Ge vacancy near the SiO2/Si0.5Ge0.5(001) interface (Si0.5Ge0.5 strained to Si), 6.4 Å into the Si0.5Ge0.5 from interface 1, at a site bonded to 2 Ge + 2 Si by HSE06 (remark: one site in one model; one charge is only metastable; a nearby site is lower; a lower state of another sort isn't counted; this method missed its lab check) => (+1/0) charge transition level above the VBM of Si0.5Ge0.5 -0.37 eV, energy from the +1/0 defect transition level up to the Si0.5Ge0.5 CBM 1.11 eV, (+1/0) charge transition level above the VBM of amorphous SiO2 3.60 eV, trap depth below the conduction band of amorphous SiO2, +1/0 transition 3.87 eV, (-2/-3) charge transition level above the VBM of Si0.5Ge0.5 0.97 eV, energy from the -2/-3 defect transition level up to the Si0.5Ge0.5 CBM -0.23 eV